First-principles data

[RPBE//rev-vdW-DF2] loss of one H atom from adsorbed CH2C(CH)O to the Ru(10-11) surface, leaving CH2C(C)O* and H* (remark: not checked against measurements): ΔE_r (each adsorbed species calculated separately) = -0.38 eV